Computed values

Calculations on the (010) surface of Sb2STe2 [C2/m] (4.1 Å film) with PBE yield a mean distance to the closest neighbouring atom of 2.610 Å, a vertical distance between the film's topmost and bottommost nuclei of 3.858 Å and a closest atom–atom distance of 2.436 Å.
With PBE, we obtain for WC-type vanadium nitride(11-20) (4.1 Å film) (remark: doubtful: it includes the strain energy of another functional's geometry) a surface energy of 3.3 J/m2.
Calculations on a neutral missing indium atom (v_{In}) (next to 1 As and 3 Sb) in ordered In0.8Ga0.2As0.4Sb0.6 [Cm, #8] (30-atom cell) with HSEsol yield a maximum spin magnetic moment on a single atom of 0.074 Bohr magnetons.
With vdW-DF-C09, we obtain for As substituting for Te (next to 1 Cd and 3 Mg) in MgCdZnTe3 [P63mc] (1 in 18) a calculated largest eigenvalue gap in the neighborhood of the Fermi level of 1.070 eV and a calculated electronic gap between occupied and empty levels of 0.000 eV.
Calculations on ZnMnOS(11-20) [P3m1, #156] (5.5 Å film) with PBE yield an electron affinity (EA) of 3.9 eV.
With PBE, we obtain for Ti2NiCoO6 [R3, #146] a maximum spin magnetic moment on a single atom of 2.420 Bohr magnetons.
With LDA, we obtain for a nanosheet of ZnPtO2 [P4/nmm, #129] (1 layer) an ionization potential (IP) of 5.9 eV.
With PBE+D3(BJ), we obtain for a nanosheet of SnCdS2 [R3m, #160] (3 layers) (remark: doubtful) an E_vac − E_F of 4.5 eV.